Calculated properties

| Crystal | System | Theory | Average distance between the defect P atom and 4 neighboring C atoms [Å] |
|---|---|---|---|
| 4H-silicon carbide | Ti-P pair (Ti_Si–P_Si), 4H, q = +1, C1 defect symmetry | HSE06 at r2SCAN's lattice | 1.810 |